First-principles data

| Crystal | Symmetry | Case | Theory | Exothermicity of the H2O uptake reaction [eV per molecule] | Relative mass taken up as H2O in the first step [%] |
|---|---|---|---|---|---|
| P2SeSBr4 | P1 | species: H2O | r2SCAN+D4 | 0.95 | 9.4 |